Q: What does DFT (LDA) give for a (11-20)-oriented surface of NiSnAs2 (R3m, no. 160) (6.0 Å thick film)?
A: The ionization potential is 4.65 eV.

Q: What does DFT (LDA) give for a (110)-oriented film of indium arsenide (thickness ≈ 9 Å)?
A: The ionization potential is 5.07 eV.

Task: estimate the DFT-HSE06 result for an atomically thin sheet of SnGeS2Se2.
Answer: ionization potential 6.47 eV

Q: What does DFT-PBE give for a (11-20)-oriented surface of GaAlSb2 (P3m1, no. 156) (4.4 Å thick film)?
A: The ionization potential is 5.20 eV.

Q: What does DFT-r2SCAN give for an atomically thin sheet of HfSSe (P3m1, no. 156) (layer count 1) (remark: doubtful)?
A: The ionization potential is 6.08 eV.

Q: What does MS2 give for Te on a lattice site in a sheet of arsenic (1 out of 32) (remark: doubtful)?
A: The ionization potential is 4.20 eV.

Q: What does HSE06@PBE give for a (010)-oriented surface of GaAl4As5 (Cm, no. 8) (8.0 Å thick film)?
A: The ionization potential is 5.71 eV.

Task: estimate the DFT (LDA) result for a (001)-oriented surface of lithium gallate (P41212, no. 92) (6.4 Å thick film).
Answer: ionization potential 6.69 eV

Task: estimate the DFT-r2SCAN result for an atomically thin sheet of nickel gallium sulfide.
Answer: ionization potential 4.98 eV

Task: estimate the PBE+D3(BJ) result for an atomically thin sheet of SnZnSe2 (R3m, no. 160) (3L) (remark: doubtful).
Answer: ionization potential 4.05 eV

Q: What does DFT-PBE give for a (001)-oriented surface of cesium tetrabromoaluminate (Pnma, no. 62) (5.1 Å thick film)?
A: The ionization potential is 6.75 eV.

Q: What does DFT-r2SCAN give for the (010) surface of Ta2O5 (Cmmm) (19.5 Å film)?
A: The ionization potential is 5.87 eV.

Q: What does DFT (LDA) give for a (110)-oriented surface of SiSn (F-43m, no. 216) (4.3-Å-thick slab passivated with hydrogen)?
A: The ionization potential is 4.98 eV.

Task: estimate the BLYP result for a (11-20)-oriented surface of Y2Ni2BiSb (R3m, no. 160) (4.5 Å thick film).
Answer: ionization potential 2.91 eV

Q: What does DFT-PBEsol give for an atomically thin sheet of tungsten disulfide?
A: The ionization potential is 5.71 eV.

Q: What does DFT-PBE give for a (001)-oriented surface of wolframite-type zinc tungstate (9.8 Å thick film)?
A: The ionization potential is 7.79 eV.

Q: What does DFT-PBE give for the (110) surface of rock-salt SrO (Fm-3m) (3.6 Å film)?
A: The ionization potential is 3.16 eV.

Q: What does DFT-PBEsol give for a (100)-oriented surface of KCu3S2 (C2/m, no. 12) (13.2 Å thick film)?
A: The ionization potential is 3.38 eV.

Task: estimate the DFT-PBEsol result for the (010) surface of SnS (Pnma) (4.0 Å film).
Answer: ionization potential 5.17 eV
In experiments on SnS (Pnma), the ionisation energy is 4.71 eV (single crystal, 300 K, XPS).

Task: estimate the HSE06@PBE result for a (11-20)-oriented surface of AlBNAs (R3m, no. 160) (9.8 Å thick film).
Answer: ionization potential 5.06 eV

Task: estimate the AM05 result for a (11-20)-oriented surface of Cd4S3Te (R-3m, no. 166) (7.8 Å thick film).
Answer: ionization potential 4.98 eV

Task: estimate the HSE06@PBE result for an atomically thin sheet of SnGeSe2 (Pmc21, no. 26) (layer count 1) (remark: doubtful).
Answer: ionization potential 5.01 eV

Q: What does DFT-PBE give for a (010)-oriented surface of ScInN2 (Pmmn, no. 59) (9.1 Å thick film)?
A: The ionization potential is 4.02 eV.

Task: estimate the DFT-r2SCAN result for a (001)-oriented film of magnesium sulfide (thickness ≈ 10 Å).
Answer: ionization potential 5.81 eV